DFT results

Task: estimate the r²SCAN result for Zr2BeP2 [P63/mmc].
Answer: calculated band gap 0.0 eV

Q: What does r2SCANh give for alpha-lithium nitridoborate?
A: The calculated band gap is 4.7 eV.

Q: What does HSE give for AgTl3Te2 [P21/m]?
A: The calculated band gap is 0.6 eV.

Task: estimate the GGA-PBE result for TcCeSi2 [P21/m].
Answer: calculated band gap 0.0 eV

Q: What does HSE give for Cd3Tl2Te4 [Ibam]?
A: The calculated band gap is 1.1 eV.

Q: What does HSE give for PTO [P4mm]?
A: The calculated band gap is 2.9 eV.

Q: What does r2SCAN+rVV10 give for HgTlSbTe3 [R-3m]?
A: The calculated band gap is 0.6 eV.

Q: What does r²SCAN give for hexagonal Laves phase Fe2Sc [P63/mmc]?
A: The calculated band gap is 0.0 eV.

Task: estimate the HSE result for BeOHF [Ima2].
Answer: calculated band gap 7.6 eV

Task: estimate the HSE result for ThTe2I2 [C2/m].
Answer: calculated band gap 1.5 eV

Q: What does r²SCAN give for Co2CrTe4 [C2/m]?
A: The calculated band gap is 0.0 eV.

Task: estimate the HSE result for CuLi5N2 [P6/mmm].
Answer: calculated band gap 1.3 eV

Q: What does DD-r2SCANH with spin-orbit coupling give for HgTl3TeO5 [P-1]?
A: The calculated band gap is 2.1 eV.

Q: What does HSEsol give for CuZnBS3 [Cc]?
A: The calculated band gap is 3.2 eV.

Q: What does r2SCAN+D4 give for AlLaGeI2 [R3m]?
A: The calculated band gap is 1.3 eV.

Task: estimate the HSE06+D3 result for MnLiF4 [P21/c].
Answer: calculated band gap 4.4 eV

Task: estimate the r2SCANh result for MoWF6 [P4/mmm].
Answer: calculated band gap 2.7 eV

Task: estimate the HSE06+D3 result for iron(III) chloride [Imm2].
Answer: calculated band gap 3.4 eV

Task: estimate the HSE result for ilmenite-type calcium metaplumbate.
Answer: calculated band gap 2.8 eV

Q: What does GGA-PBEsol give for TaC [P63/mmc]?
A: The calculated band gap is 0.0 eV.

Task: estimate the r²SCAN result for CrMg3N4 [Pnma].
Answer: calculated band gap 1.7 eV

Q: What does HSE give for In2CaP2 [P63/mmc]?
A: The calculated band gap is 1.1 eV.

Q: What does r2SCAN+U give for NaMgMn2O4 [P-1]?
A: The calculated band gap is 1.5 eV.

Task: estimate the GGA-PBE result for strontium selenite [Pnma].
Answer: calculated band gap 3.9 eV

Task: estimate the r2SCAN+rVV10 result for Ag2KSbS4 [I-42m].
Answer: calculated band gap 0.6 eV

Task: estimate the HSE06 with spin-orbit coupling result for Li2SiAs2 [I-42d].
Answer: calculated band gap 1.9 eV

Task: estimate the DD-r2SCANH with spin-orbit coupling result for GaInTe2 [P63mc].
Answer: calculated band gap 1.2 eV

Q: What does HSE give for AlInTe3 [C2/m]?
A: The calculated band gap is 0.0 eV.

Q: What does HSE give for copper thiophosphate [Pmn21]?
A: The calculated band gap is 2.3 eV.

Q: What does GGA-PBE give for CuNdBaSe3 [Cmcm] (remark: 4f levels left out)?
A: The calculated band gap is 0.9 eV.

Q: What does r²SCAN give for cobalt pyroborate [C2]?
A: The calculated band gap is 1.9 eV.

Q: What does HSE give for P2TeO7 [Cc]?
A: The calculated band gap is 5.4 eV.